Calculated properties

We ran r2SCAN molecular dynamics on the recoil ejection of H from the surface of β-Si3N4 (0001) with surface densities of 6.0 Si–H and 6.0 NH per square nanometre (kick along the outward normal to the H atom, which has 1 H-N bond to the surface and lies 0.37 Å below the highest atom, 1.50 nm² cell at 0 K, one trajectory after a recoil of 5.23 eV) and found that its atomic-sphere-projected spin magnetic moment of the hydrogen at 1.84 fs into the trajectory is 0.00 μ_B, its atomic-sphere-projected spin magnetic moment of the hydrogen at 4.6 fs into the trajectory is 0.23 μ_B, its atomic-sphere-projected spin magnetic moment of the hydrogen at 10.62 fs into the trajectory is 0.36 μ_B, its atomic-sphere-projected spin magnetic moment of the hydrogen at 18.39 fs into the trajectory is 0.38 μ_B, its atomic-sphere-projected spin magnetic moment of the hydrogen at 26.32 fs into the trajectory is 0.38 μ_B and its atomic-sphere-projected spin magnetic moment of the hydrogen at 34.43 fs into the trajectory is 0.38 μ_B. We ran r2SCAN molecular dynamics on the recoil ejection of H from the surface of rearranged form of amorphous HfO2 with F, then modified (added HF: 0.8 per nm²) (kick along the outward normal to the H atom, which has 1 H-O bond to the surface and lies 2.64 Å below the highest atom, 1.19 nm² cell at 0 K, one trajectory after a recoil of 7.959 eV) (remark: a learned potential made the glass) and found that its atomic-sphere-projected spin magnetic moment of the hydrogen at 16.8 fs into the trajectory is 0.21 μ_B, its atomic-sphere-projected spin magnetic moment of the hydrogen at 23.24 fs into the trajectory is 0.33 μ_B and its atomic-sphere-projected spin magnetic moment of the hydrogen at 29.98 fs into the trajectory is 0.38 μ_B.